r2SCAN+rVV10 run on wurtzite ZnO(0001) with a bridging hydroxyl coverage of 5.6 OH/nm², reaction OH* + EtSH → SEt* + H2O (surface group's replacement), lateral cell area of 1.08 nm² (remark: not checked against measurements; the polar slab has an unscreened field; the product isn't quite the equation's) finished: reaction energy (from the separated reactants to the separated products) = -0.69 eV, reaction energy (from the separated reactants to the adsorbed products, before desorption) = -1.76 eV, desorption energy of the gaseous product = 1.07 eV
r2SCAN-D4//ωB97X-D3(BJ) run on gaseous FeI(CO)2, name: dicarbonyliodoiron (remark: not checked against measurements) finished: vertical ionization energy = 8.26 eV, adiabatic ionization energy = 8.10 eV, adiabatic electron affinity = 2.65 eV
ωB97M-V//PBE0-D3(BJ) run on gas-phase reaction Si2Cl6 + H2O → Si(SiCl3)Cl2(OH) + HCl finished: reaction enthalpy at 298 K = -13.8 kJ/mol, Gibbs energy of reaction at 298 K and 1 bar = -18 kJ/mol, Gibbs energy of reaction at 500 K and 1 bar = -21 kJ/mol, Gibbs energy of reaction at 700 K and 1 bar = -25 kJ/mol
RPBE on rescaled r2SCAN geometries run on IrSi in Pnma, free-standing 0.62 nm diameter [100] nanowire, 12 atoms per repeat, as Ir6Si6 (remark: functionals differ widely on its moments) finished: largest atomic magnetic moment = 0.33 μB, lowest atomic magnetic moment (negative if opposed to the largest) = 0.00 μB, net sum of the atomic magnetic moments (per 12-atom cell) = 0.80 μB
r2SCAN run on amorphous In-Ga-Zn-O (In:Ga:Zn = 1:1:2), O atom (bonded to 1 In and 2 Ga; 2.41 Å from the defect) at interstitial H (charge -1; as a hydroxyl; nearest metals Ga at 2.4 Å, In at 2.7 Å, In at 2.8 Å, Zn at 3.0 Å and In at 3.0 Å) (remark: such values missed their lab check; a learned potential made the glass; it may ionize in a larger cell; metals trap two of the electrons, and in HSE06 such forms are almost never as stable as charge +1; includes a lasting rearrangement of the glass) finished: quadrupole coupling C_Q of ¹⁷O = 5.38 MHz, field-gradient asymmetry η = 0.57
PBEsol run on Gd-substituted wurtzite Al0.83Sc0.17N (16.7% cation-site substitution), zero stress, single Al32Sc8Gd8N48 SQS, homogeneous polarization switching via the nonpolar h-BN-like phase finished: spontaneous polarization (half the charge switched along c) = 107.5 μC/cm²
rev-vdW-DF2//r2SCAN+rVV10 run on (0001) face of α-quartz SiO2 with 9.7 geminal silanols per nm², after 6.3 OH per nm² were substituted by Cl, removal of one surface atom as SiCl4(g), A = 1.44 nm² per surface cell (remark: not checked against measurements; an upper bound) finished: removal energy (at the easiest site found, with any ligands taken from the surface) = 3.76 eV
r2SCAN+rVV10 run on amorphous HfO2 film surface with an areal OH density of 6.7/nm², pinacolborane adsorbed, slab cell with a surface area of 1.19 nm² (remark: not checked against measurements; includes a surface proton's move; one patch of a glass that a learned potential made) finished: molecular adsorption energy (negative if bound) = -1.58 eV